crystal, space group, case, method, result
Sr3GeO, "Pnma, #62", at 2 GPa, r2SCAN, median optical transition energy 2.591 eV
chalcopyrite MgSiAs2, -, -3% isotropic strain within the (100) plane, HLE17, median optical transition energy 4.774 eV
Mg2In2O5, "P63/mmc, #194", -, TASK, median optical transition energy 10.67 eV
SrTa2O6, "P4/mmm, #123", +2% isotropic strain within the (001) plane, MN12-L, median optical transition energy 7.061 eV
Ga2SSe2, "I41md, #109", at 2 GPa, PBEsol, median optical transition energy 5.407 eV
Ag2HgGeS4, "Pmn21, #31", at the lattice parameters of Ag2HgGeSe4, mBEEF, median optical transition energy 4.359 eV
Ti4Co3IrBi4, "P-43m, #215", -, PBEsol, median optical transition energy 2.546 eV
K2LiRhF6, "Fm-3m, #225", -, r2SCAN, median optical transition energy 12.52 eV
Ge2TeS3, C2, -1% uniaxial strain along [010], PBEsol, median optical transition energy 4.472 eV; energy difference ΔE with respect to the unstrained lattice 0.249 meV per atom; longitudinal stress in uniaxial tension (+) or compression (−) -0.183 GPa
CsKTeF6, P312, -, BEEF-vdW, median optical transition energy 8.132 eV
SiI4, I-43m, -, MGGAC, median optical transition energy 8.622 eV
Ga5H9, "I4mm, #107", -, LDA, median optical transition energy 4.033 eV